First-principles data

According to r²SCAN+D3(BJ), Rb4HFBr2 in P2/m (remark: doubtful: it includes the strain energy of another functional's geometry) has a heat of formation of -1.84 eV atom⁻¹. According to hybrid DFT (HSE06), Li2GaScO4 in P2/m has a heat of formation of -2.54 eV atom⁻¹.